DFT results

Q: What does r²SCAN give for monoclinic Au8NbO4(AsO4)7 (C2, #5)?
A: The formation energy is -0.89 eV/atom.

Q: What does r²SCAN give for hexagonal Zr4C3Bi (P63/mmc, #194)?
A: The volume is 15.8 Å³/atom.